DFT results

## F on N's site with added H near the interface of Al2O3 on GaN(0001), 0.4 Å into the GaN from interface 1, the Ga face, (0001), of GaN against Al2O3
TASK results
remark: one site in one model; a metastable level in HSE06; the same calculation in HSE06 missed its lab check
energy of the +3/+2 transition level relative to the valence-band edge of GaN: 2.10 eV
energy of the +2/+1 transition level relative to the valence-band edge of GaN: 0.33 eV

## N vacancy near the Si3N4/GaN interface, polar faces of GaN, 1.4 Å inside the a-Si3N4 layer, measured from interface 2 with the N-face (000-1) of GaN
r2SCAN results
remark: one site in one model; one charge is only metastable; the same calculation in HSE06 missed its lab check
energy of the +1/0 transition level relative to the valence-band edge of GaN: 2.63 eV